In3GaN2As2 (Amm2) was studied in PBEsol, where its cell volume per atom equals 19.9 Å^3/atom.
InAl2P3 (I-4m2) (at a pressure of 8 GPa) was studied in DD-RSH-CAM, where its calculated band gap equals 2.15 eV.
InGaAl2P4 (P-42m) was studied in SCAN0, where its calculated band gap equals 3.14 eV.
RbKPdBr3Cl (Pm) was studied in vdW-DF2, where its calculated band gap equals 0.89 eV.
SrLuAgSe3 (C2/m) was studied in r2SCAN, where its E_f equals -1.70 eV/atom.
Within PBEsol, HfZrZnGa (I-4m2) is found to have an average DOS within approximately ±0.2 eV of the Fermi level of 0.696 states/eV per atom, a Fermi velocity averaged over the Fermi surface of 3.996 10⁵ m/s, an arithmetic mean of the Voigt and Reuss shear moduli of 50.58 GPa, a VRH Young's modulus of 133.0 GPa, an elastic stiffness constant C11 of 176.3 GPa and an elastic stiffness constant C12 of 80.70 GPa.
BaSrTe2 (P4/mmm) was studied in LDA, where its mean high-frequency relative permittivity equals 6.138, its polarization-averaged long-wavelength refractive index equals 2.478 and its birefringence (ne − no) equals -0.002.
OBr2 (I41/amd) was studied in optB86b-vdW, where its calculated direct band gap equals 0.294 eV.
Within PBEsol, Ti2HfCN2 (Imm2) is found to have a polycrystalline P-wave velocity of 7.890 km s⁻¹, a vt (polycrystal) of 4.721 km s⁻¹ and a ΘD (elastic) of 714.9 K.
dilanthanum tritelluride (R-3c) was studied in r2SCAN, where its hole effective mass mh* harmonically averaged over directions equals 0.637 m_e.
Within r2SCAN, Ta2CrIr (P4/mmm) (at a pressure of 16 GPa) is found to have an average DOS within approximately ±0.2 eV of the Fermi level of 0.586 states/eV per atom and a Fermi velocity averaged over the Fermi surface of 4.186 10⁵ m/s.
CoPdAgIn (Pmmm) (applied [001]–[010] shear of +3%) was studied in CHGNet 0.3.0 (machine-learned potential) (remark: doubtful: it relaxed to a cell whose proportions differ from the given one's by over 8%), where its E_strain equals 2.160 meV atom⁻¹ and its shear stress equals 1.373 GPa.